DFT results

## the reaction Zn(C2H5)Cl* → ZnCl* + C2H5* on Ir(111)
harmonic transition-state theory on optB88-vdW//rev-vdW-DF2 results
remark: the same calculation in rev-vdW-DF2 missed its lab check on barriers
common logarithm of the rate constant of the back reaction in s⁻¹ per site, at 300 °C and unit coverages: 3.5
log10 of the reactive sticking coefficient at 300 °C: 0.0

## reaction Ti(cyclo[CCHCHCHCH])(CH3)2(Cp)* → Ti(CH3)2(Cp)* + cyclo[CCHCHCHCH]* on Si/Ti-terminated C54-TiSi2(131) (axes a < b < c)
harmonic transition-state theory on r²SCAN+rVV10//rev-vdW-DF2 results
remark: the same calculation in rev-vdW-DF2 missed its lab check on barriers
common logarithm of the rate constant of the back reaction in s⁻¹ per site, at 300 °C and unit coverages: -13.7

## cleavage of CO2* into CO* and O* on NiSi(111) with Ni/Si termination and 8.6 preadsorbed CO per nm², periodic surface cell of 1.16 square nanometres
harmonic transition-state theory on RPBE//rev-vdW-DF2 results
remark: the layer rearranges into a higher form than its reference, and a lower one may exist; the surface itself rearranges
common logarithm of the rate constant of the back reaction in s⁻¹ per site, at 300 °C and unit coverages: 6.0

## H2O* + F* → HF* + OH* on Al/Cu-terminated θ-CuAl2(101)
harmonic transition-state theory on optB88-vdW//rev-vdW-DF2 results
remark: the same calculation in rev-vdW-DF2 missed its lab check on barriers
common logarithm of the rate constant of the back reaction in s⁻¹ per site, at 300 °C and unit coverages: 12.8